DFT (LDA) run on 2H-Te₂W in P6₃/mmc, free-standing 2D crystal, 1-layer finished: ionization potential = 4.80 eV